orthorhombic SrCaPdPt [Amm2] by r2SCAN -> volume-normalized absorption cross section of a small nanosphere in water (400–700 nm) 19 μm²/μm³, volume-normalized absorption cross section of a small nanosphere in water (700–1350 nm) 6.2 μm²/μm³